{"formula": "VO2", "sg": "C2/m", "xc": "PBEsol", "density of states within about 0.4 eV of the Fermi level [states/eV per atom]": 0.504, "spin polarisation near the Fermi level [%]": 76.49, "shear modulus (Hill average) [GPa]": 70.13, "Young's modulus (Hill average) [GPa]": 183.4, "largest spin moment on one atom [μB]": 1.084, "Poisson's ratio (Hill average)": 0.307}
{"formula": "Ba-Ag-Zn-Sn compound Ba₂AgZn₃Sn₄", "sg": "No. 115", "xc": "PBEsol", "density of states within about 0.4 eV of the Fermi level [states/eV per atom]": 0.322}
{"formula": "Ge11Si5", "sg": "P3m1", "case": "neutral Ge vacancy (site 11 of 11), 48-atom cell", "xc": "r2SCAN", "mean outward shift of the defect site's first shell of neighbours [Å]": -0.381, "largest shift of a host atom [Å]": 0.415}
{"formula": "scandium chromium sulfide ScCrS₃", "sg": "No. 148", "case": "V_Sc[0], 30-atom supercell", "xc": "PBEsol+DMFT", "largest lasting moment of a d shell in the paramagnet [μB]": 3.095, "largest instantaneous moment of a d shell [μB]": 3.312}
{"formula": "(010) CsHgFCl₂ surface", "sg": "No. 11", "case": "t_film = 6.7 Å", "xc": "HSE06", "remark": "doubtful: it includes the strain energy of another functional's geometry", "surface energy [J/m²]": 0.1}
{"formula": "hafnium vanadium tin selenide Hf₂VSnSe₈", "sg": "No. 10", "case": "two-dimensional structure, number of layers: 2", "xc": "r2SCAN+rVV10", "remark": "not the ground state", "electron affinity [eV]": 5.8}
{"formula": "Pd-Cu-Zn compound PdCuZn₂", "sg": "No. 225", "case": "Zn_Cu[0], 32-atom supercell", "xc": "MS1", "density of states within about 0.4 eV of the Fermi level [states/eV per atom]": 0.292}
{"formula": "Cs2KCrBr6", "sg": "Fm-3m", "xc": "HSE06", "lattice constant a [Å]": 11.35, "density [g/cm³]": 3.801, "mean distance to the nearest neighbour [Å]": 2.883, "shortest distance between two atoms [Å]": 2.518}
{"formula": "MoSi2-type Cr₂Al", "case": "Hf_Al, 1-in-9 replacement", "xc": "r2SCAN", "density of states within about 0.4 eV of the Fermi level [states/eV per atom]": 0.710}
{"formula": "Ti5In4Al", "sg": "P4/mmm", "case": "(110) surface, 8.3 Å film", "xc": "r2SCAN", "surface energy [J/m²]": 1.4}
{"formula": "Fe-Co compound Fe₈Co", "sg": "No. 139", "case": "Co_Fe[0] (next to 2 Co and 6 Fe), 27-atom supercell", "xc": "PBEsol", "density of states within about 0.4 eV of the Fermi level [states/eV per atom]": 0.851, "spin polarisation near the Fermi level [%]": 16.13, "net spin moment of the cell [μB]": 60.02, "largest spin moment on one atom [μB]": 2.486}
{"formula": "HAlTeO5", "sg": "C2/c", "xc": "HSE06", "calculated band gap [eV]": 3.6}
{"formula": "zirconium titanium niobium nitride Zr₃Ti₂NbN₆", "sg": "No. 156", "xc": "LDA", "density of states within about 0.4 eV of the Fermi level [states/eV per atom]": 0.395}
{"formula": "(100) Cs₂CdAsH surface", "sg": "No. 11", "case": "t_film = 7.2 Å", "xc": "N12-SX", "calculated smallest direct gap [eV]": 1.322}
{"formula": "zirconium platinum antimonide Zr₆PtSb₂", "sg": "No. 157", "case": "In_Sb, 1-in-12 replacement", "xc": "r2SCAN", "lattice constant a [Å]": 7.863, "lattice constant c [Å]": 3.702, "mean distance from the doped site to its 9 nearest neighbours [Å]": 3.036, "change in volume per atom [%]": 0.094}
{"formula": "Fe-Pt-Ni compound FePt₂Ni", "sg": "No. 119", "xc": "LDA", "net moment [μB per atom]": 1.0}